1. SrTiF5 (space group C2/c): r2SCANh net spin moment 0.1 Bohr magnetons per atom